DFT results

r2SCAN predicts that single-layer NbOI2 with the NbOI2 structure (strain of +4% along the metal-oxygen chains, halogen-bridged lattice constant held, relaxed from polar initial positions) (remark: not checked against measurements) has a 2D stress along the metal-oxygen chain axis, positive if tensile of 2.34 N/m and a 2D stress along the halide-bridging axis, tensile taken as positive of 0.18 N/m.